Within LAK, the (001) face of lutetium orthoaluminate perovskite (10.2 Å film) is found to have a valence band maximum below the vacuum level of 6.49 eV.